{"compound": "substitutional H on an O site in amorphous indium aluminum oxide (In/Al = 2/1)", "method": "HISS", "remark": "a learned potential made the glass; not checked against measurements; leaves out levels buried in the valence band; some of its traps are shallow in r2SCAN, and may ionise in a larger cell", "standard deviation over sites of the occupied Kohn-Sham defect level, charge -1 [eV]": 0.44}
{"compound": "an O vacancy holding one H in amorphous Sn-Zn oxide (Sn:Zn = 1:2)", "method": "HSE06", "remark": "a learned potential made the glass; not checked against measurements; leaves out levels buried in the valence band; some of its traps are shallow in r2SCAN, and may ionise in a larger cell", "standard deviation over sites of the occupied Kohn-Sham defect level, charge -1 [eV]": 0.54}